Computed values

Task: estimate the r2SCAN on HSE06 geometries result for the N_C-Al_C associate in diamond (carbon) (charge -1, spin 1/2, about Cs symmetry, nucleus: C with 4 C at 1.49 to 1.55 Å, 1.49 Å from the atom with the most spin, mean of 2 alike) (remark: in a test radical the isotropic part was over 25% off the all-electron value).
Answer: isotropic ¹³C hyperfine coupling constant -26.1 MHz and ¹³C anisotropic hyperfine parameter b (A∥ = a + 2b) 0.88 MHz